Calculated properties

RbNaTl2I4 (P2/m) was studied in r²SCAN+rVV10, where its conduction-band density-of-states effective mass equals 0.52 m0, its effective density of states in the conduction band at 300 K equals 9.5e+18 cm⁻³, its energy offset of the second conduction band from the first equals 0.37 eV, its mh equals 1.1 m0, its effective hole mass for density of states calculations equals 1.0 m0 and its VB effective density of states at 300 K equals 2.7e+19 cm⁻³.

C15b AuBe5 was studied in r²SCAN, where its reflectivity (450 nm) equals 42 %, its reflectivity (550 nm) equals 38 %, its reflectivity (633 nm) equals 34 % and its reflectivity (650 nm) equals 34 %.

ZrTi3C2 (P-3m1) was studied in r²SCAN, where its ΔEf equals -0.67 eV per atom.

Within r²SCAN+rVV10, C16H13ClINO (P-1) is found to have an electric field gradient Vzz at Cl of 35.5 ×10²¹ V/m², a chlorine electric field gradient (EFG) asymmetry parameter of 0.11, a magnitude of CQ(Cl) of 70.1 MHz and a Cl NQR frequency ν_NQR (highest line) of 35.1 MHz.

half-Heusler TiPtSn was studied in r²SCAN, where its avg. Bader charge (Ti) equals 1.54 e, its avg. Bader charge (Pt) equals -1.91 e and its avg. Bader charge (Sn) equals 0.37 e.

Within r²SCAN, La3RuZn (P-1) is found to have a ρλ figure of merit along the worst transport axis of 33.3 ×10⁻¹⁶ Ω m².

Ba3Pd2Bi7 (Cmmm) was studied in r²SCAN+rVV10, where its plasma energy ħω_p equals 3.61 eV, its rms Fermi velocity ⟨v_F²⟩^(1/2) equals 5.12 ×10⁵ m/s, its interconnect figure of merit ρλ equals 20.8 ×10⁻¹⁶ Ω m², its lowest plasma frequency ωp equals 1.73 eV, its maximum plasma energy ħω_p equals 4.34 eV and its resistivity scaling figure of merit ρλ for the best axis equals 15.2 ×10⁻¹⁶ Ω m².

Within r²SCAN + spin-orbit coupling, Rb2KRhF6 (Fm-3m) is found to have a SOC-induced split-off energy of the valence band of 0.24 eV, a valence-band spin splitting of 0.00 meV, a k-linear spin-splitting coefficient of the valence band of 0.00 eV Å, a magnitude of the conduction-band spin splitting of 0.00 meV and a conduction band spin splitting parameter αc of 0.00 eV Å.

Within HSE06, NaLi2AuO2 (Pnnm) is found to have a theoretical smallest direct gap of 3.86 eV, a theoretical band-gap energy (incl. SOC) of 3.36 eV and a theoretical minimum direct band gap with spin-orbit coupling of 3.41 eV.

Within r²SCAN, Li2PtP (R3m) is found to have an interband ε2 at 0.5 eV of 0.02, an interband ε2 at 0.75 eV of 0.49, an interband ε2 at 1 eV of 4.0, an interband ε2 at 1.25 eV of 17, an interband ε2 at 1.5 eV of 10 and an interband ε2 at 2 eV of 5.4.

Nb3Ru (Cmcm) was studied in r²SCAN, where its avg. Bader charge (Nb) equals 0.46 e and its avg. Bader charge (Ru) equals -1.39 e.

Mg3Ni2Rh (P-3m1) was studied in r²SCAN, where its average QTAIM atomic volume of Mg equals 5.2 Å3, its average QTAIM atomic volume of Ni equals 20.8 Å3 and its average QTAIM atomic volume of Rh equals 26.6 Å3.